According to LAK on r2SCAN geometries, a Zn atom (bonded to 5 O; 3.39 Å from the defect) at an O vacancy (charge +2; the missing O was bonded to 2 In, 1 Ga and 1 Zn; nearest metals Ga at 2.2 Å, Zn at 2.4 Å, In at 2.4 Å, In at 3.0 Å and Zn at 3.4 Å) in am-InGaZnO₄ (remark: such values missed their lab check; a learned potential made the glass) has a C_Q(⁶⁷Zn) of 15.3 MHz.